Computed values

Q: What does HSE06 give for Ta-site Zr (Zr_Ta) in HfTa2Nb3N6 [P-6m2, hexagonal] (1/8 substitution)?
A: The substitution energy is -0.99 eV.

Q: What does r²SCAN+rVV10 give for C-site Si (Si_C) (site 4 of 4) in Ti4Ta3NbC8 [P-1, triclinic] (1/16 substitution) (remark: doubtful: it includes the strain energy of another functional's geometry)?
A: The substitution energy is 3.73 eV.

Task: estimate the HSE06 result for Ga-site Zn (Zn_Ga) in NiGa4Al [I4/mcm, tetragonal] (1/16 substitution) (remark: doubtful: it includes the strain energy of another functional's geometry).
Answer: substitution energy 0.24 eV

Task: estimate the r2SCAN result for Cu-site Mo (Mo_Cu) in stannite Cu2HgSnTe4 (1/8 substitution) (remark: doubtful).
Answer: substitution energy 2.37 eV